PBEsol gives KLiIn2Se4 (I-4) a static dielectric constant of 10.
PBEsol gives monoclinic Zn3SSeTe (Cm, #8) ([001], [010] shear strain component = +1.12%) (remark: doubtful) a static dielectric constant of 11.
r2SCAN predicts that orthorhombic ZnCa2AsSb (Cmc2_1, #36) (remark: doubtful) has a static dielectric constant of 17.
PBEsol predicts that tetragonal Ca4AsSeSCl (I-4m2, #119) (under uniaxial strain of -0.5% in the [100] direction) (remark: doubtful) has a static dielectric constant of 13.